Computed values

According to HSE06, an interstitial W atom in diamond-cubic Ge (Fd3̄m) has a (+1/+2) defect level above the top of the valence band of 0.04 eV, a (+1/+2) defect level below the bottom of the conduction band of 0.72 eV, a (0/+1) defect level above the top of the valence band of 0.41 eV and a donor ionization energy (0/+1) of 0.36 eV. At the r2SCAN with HSE06 band edges level, N on O's site in Sr4CaO5 (I4/m) (site 2b at 0 0 0.5) shows a (0/+1) defect level above the top of the valence band of 1.30 eV, a donor ionization energy (0/+1) of 3.59 eV, an acceptor ionization energy (−1/0) of 2.58 eV and a (−1/0) defect level below the bottom of the conduction band of 2.31 eV. According to HSE06, substitutional As next to substitutional Ge in C (Fd3̄m) (remark: As_C–Ge_C(-1) is lower with its parts further apart) has an acceptor ionization energy (−1/0) of 5.10 eV and a (−1/0) defect level below the bottom of the conduction band of 0.20 eV. At the HSE06 level, an O-site vacancy in Si₀.₄N₀.₄O₀.₂ glass (mean over sites) (remark: this method failed its lab check in oxides; a learned potential made the glass) shows a (+1/+2) defect level above the top of the valence band of 0.75 eV and a (0/+2) defect level above the top of the valence band of 0.75 eV. At the r2SCAN with HSE06 band edges level, Nb on Hf's site in HfZr3O8 (I-42m) shows a (0/+1) defect level above the top of the valence band of 4.27 eV, a donor ionization energy (0/+1) of 1.56 eV and a (−1/0) defect level below the bottom of the conduction band of 1.20 eV. According to DD-RSH-CAM, Ge on Al's site in TlAlGeS3 (P21/m) (remark: further charges may be stable) has a (−1/+1) defect level above the top of the valence band of 0.36 eV and a (−1/+1) defect level below the bottom of the conduction band of 0.85 eV. According to r2SCAN with HSE06 band edges, Nb on Zr's site in Ca3HfZr2N6 (C2/m) (remark: further charges may be stable) has a (0/+1) defect level above the top of the valence band of 1.41 eV and a donor ionization energy (0/+1) of 0.00 eV. According to HSE06, a Se-site vacancy in ordered GeSe₀.₇₅S₀.₂₅ (Pmn2₁) (site 4b at 0.25 0.27 0.95) (remark: further charges may be stable; By its imaginary polar vibration the perfect crystal would distort at 0 K, and these numbers are for the undistorted form) has a (0/+2) defect level above the top of the valence band of 0.37 eV and a (0/+2) defect level below the bottom of the conduction band of 0.80 eV. At the HSE06 level, a F substitutional on Te in Ge₃TeSe₂ (P3m1) shows a (−1/+1) defect level above the top of the valence band of 0.49 eV and a (−1/+1) defect level below the bottom of the conduction band of 0.21 eV. According to r2SCAN with HSE06 band edges, interstitial O in Li4UO5 (I4/m) has a (+1/+2) defect level above the top of the valence band of 0.07 eV. According to HSE06, a Te-site vacancy in Ga₄GeSb₂Te (I4̄2m) has a (0/+2) defect level above the top of the valence band of 0.26 eV and a (0/+2) defect level below the bottom of the conduction band of 0.65 eV. At the r2SCAN with HSE06 band edges level, interstitial Sb in Ga2SbP (I-42d) (remark: further charges may be stable) shows a (−1/+1) defect level above the top of the valence band of 0.66 eV and a (−1/+1) defect level below the bottom of the conduction band of 0.94 eV.